DFT results

| formula | case | theory | remark | result |
|---|---|---|---|---|
| AlCl on Ru(0001) | A = 1.02 nm² | r²SCAN+rVV10//rev-vdW-DF2 | not checked against measurements; the surface itself rearranges | mean adsorption energy per adsorbate at 12.8 per nm² (negative values mean binding) -3.21 eV |
| AlCl on Mo(110) | A = 1.12 nm² | RPBE//rev-vdW-DF2 | not checked against measurements | mean adsorption energy per adsorbate at 13.4 per nm² (negative values mean binding) -1.45 eV |